Calculated properties

crystal & symmetry & system & theory & computed band gap [eV] \\
\hline
GaOF & R3m, rhombohedral & under 6 GPa pressure & HSE12+SOC & 6.2 \\
TaNbO$_{2}$I$_{6}$ & Cm, monoclinic & - & HSE06+D3(BJ) & 1.5 \\
CsKAsH & P3m1, trigonal & using the CsKPH cell parameters & PBEsol+SOC & 0.7 \\
CsRbAl$_{2}$S$_{4}$ & C2, monoclinic & uniaxial [010] strain of -3% & MS0 & 4.3 \\